First-principles data

Formula; Method; Remark; Density [g/cm³]; Young's modulus [GPa]; Mean coordination of the cations; Mean bond length [Å]; Formation energy [eV/atom]
amorphous zinc gallium aluminum oxide (Zn0.72Ga0.2Al0.08O1.14); r²SCAN+rVV10; a learned potential made the glass; 5.254; 95.8; 4.26; 1.950; -1.80
amorphous tantalum hafnium silicon zirconium oxide (Ta0.35Hf0.3Si0.29Zr0.06O2.175); r²SCAN+rVV10; a learned potential made the glass; 6.284; 89.7; 5.26; 1.936; -3.21
amorphous aluminum zirconium hafnium oxide (Al0.67Zr0.27Hf0.06O1.665); r²SCAN+rVV10; a learned potential made the glass; 4.416; 146; 5.25; 1.937; -3.38
a-SiAlCaON (25.8 at.% Si, 9.9 at.% Al, 7.3 at.% Ca, 23.4 at.% O and 33.6 at.% N); r²SCAN+rVV10; a learned potential made the glass; 2.955; 158; 4.46; 1.933; -1.97